BiAsSe3 [R3m], at a pressure of 2 GPa; sX-LDA; computed energy gap 0.4 eV
HfGe [P6_3/mmc], from an initial WZ structure; HSE12s (remark: doubtful: it includes the strain energy of another functional's geometry); total energy with respect to the Fm-3m structure 400.7 meV/atom
zinc-blende Si0.5Ge0.5, (110) plane strained biaxially by +1%; PBEsol; volume 22 Å3/atom
V3Ru [Fm-3m]; r2SCAN; electron-phonon mass enhancement parameter λ 0.254; conduction-electron mean free path at 300 K 11.75 nm
Mg3CuZn2 [P4/mmm]; PBEsol; computed energy gap 0.0 eV
TiMo5Pt2 [P-4m2]; BEEF-vdW; volume 16 Å3/atom
CdIn4P4S [R3m]; PBEsol; lowest zone-center optical phonon frequency (negative if imaginary) 35.67 cm⁻¹; isotropic average of the lattice thermal conductivity tensor at 300 K 21.49 W/(m K); in-plane (⊥ c) lattice thermal conductivity at 300 K 23.76 W/(m K); direction-averaged lattice contribution to the thermal conductivity at 300 K with every element isotopically pure 21.96 W/(m K)
ordered Mg0.5Zn0.5SiP2 [I-4]; r2SCAN+D3(BJ); computed energy gap 1.6 eV
AgCu2PTe4 [I-42m]; PET-MAD-S 1.6 (machine-learned potential); lowest zone-center optical phonon frequency (negative if imaginary) 35.98 cm⁻¹; isotropic average of the lattice thermal conductivity tensor at 300 K 3.015 W/(m K); in-plane (⊥ c) lattice thermal conductivity at 300 K 3.116 W/(m K); c-axis lattice thermal conductivity at 300 K 2.814 W/(m K); direction-averaged lattice contribution to the thermal conductivity at 300 K with every element isotopically pure 3.041 W/(m K)
K2SCl6 [C2/m]; PBEsol; B_0 16 GPa
RbO2Cl [Cmcm], sheared by +1.8% between the [001] and [100] axes; r2SCAN+D4 (remark: without LO-TO splitting); top zone-centre optical mode 831 cm⁻¹
TaVCN [P6_3mc]; MACE-MPA-0 (machine-learned potential); volume 10 Å3/atom
Mg2Y6Ga3Si [I4mm], -2.4% biaxial strain in the (001) plane; HISS; mean density of states in a window of roughly ±0.4 eV centred on E_F 0.452 states/eV per atom; ΔE vs. the undeformed cell 8.499 meV/atom; ⟨σ_∥⟩ (tension positive) -2.109 GPa
RhPdO2 delafossite; PBEsol; volume 12 Å3/atom
Ti2Ru3Sb2 [R3m]; DD-PBE0; computed minimum direct band gap 1.093 eV
ordered HgS0.25Te0.75 [C2/m]; r2SCAN; mean density of states in a window of roughly ±0.2 eV centred on E_F 0.481 states/eV per atom
Sc2Hf2O7 [C2/m]; evGW@r2SCAN; computed energy gap 6.8 eV
Sr4GeS5 [I4], at a pressure of 4 GPa; HSE06; unit cell dimension a 9.182 Å; c-axis length 5.857 Å; ρ 3.924 g/cm3; mean nearest-neighbor separation 2.767 Å; shortest bond length from S to its first coordination sphere 2.367 Å; maximum first-shell S–neighbour separation r_max 2.982 Å
CsRbCa2Sb2 [P4mm]; PBEsol (remark: doubtful); average electron effective mass 0.59 mₑ
Sr2AuSb [R-3m], same cell size and shape as Sr2AuAs; r2SCAN; mean density of states in a window of roughly ±0.2 eV centred on E_F 0.261 states/eV per atom; mean Fermi speed 1.974 10⁵ m/s
YFe2Ge2 [I4/mmm]; r2SCAN+SOC; net magnetic moment μ 0.9 Bohr magnetons per atom
Te [P3121], +3% shear strain between [0001] and [1-100]; optB88-vdW; lowest zone-center optical phonon frequency (negative if imaginary) 80.32 cm⁻¹
SiBr3 [R-3]; evGW@r2SCAN; computed energy gap 7.7 eV
Mo6ZnSi [Pm-3]; PBEsol; B_0 256 GPa